Simulation summary

| formula | space group | case | functional | remark | result |
|---|---|---|---|---|---|
| gas-phase reaction TaF4(NEt2) → TaF3(NEt2) + F | - | - | r2SCAN-D4//PBE0-D3(BJ) | - | bond dissociation enthalpy at 298 K 589.1 kJ/mol |
| hexagonal La2O3 | P-3m1 | interstitial Ni | DD-RSH-CAM | a lower state may be missing; less sure for a partly filled d or f shell; r2SCAN misplaces the host's 4f levels; the host's gap may be too wide; this method missed its lab check | transition level above valence band (+4/+2) 1.05 eV; transition level below conduction band (+4/+2) 5.23 eV; transition level above valence band (+2/+1) 4.31 eV; transition level below conduction band (+2/+1) 1.97 eV; transition level above valence band (+1/0) 4.95 eV; transition level below conduction band (+1/0) 1.33 eV |